Compound & System & Functional & Remark & Result \\
\hline
3C-SiC & interstitial hydrogen neighboring the silicon vacancy, lowest-energy configuration for each charge state & r²SCAN & the spin is unsure; not checked against measurements & lowest principal value of the elastic dipole (positive if it expands the crystal) (charge 0) 3.7 eV; middle principal value of the elastic dipole (positive if it expands the crystal) (charge 0) 5.7 eV; highest principal value of the elastic dipole (positive if it expands the crystal) (charge 0) 6.7 eV \\
α-cristobalite SiO2(101) with 4.9 single silanols per nm² & band of the O-H stretch of OH bonded to Sn (3 modes per cell) at the reacting site before the step Sn-O-H* + HfCl4 → Sn-O-HfCl3* + HCl (earlier: SnCl4 binds at O-H and loses Cl as HCl, then H2O replaces the grafted group's Cl with OH, releasing HCl (three times)), 1.6 nm² cell & GGA-PBEsol & not checked against measurements; rough, from few k-points & infrared intensity (per cell, summed over both in-plane directions) 150 km/mol \\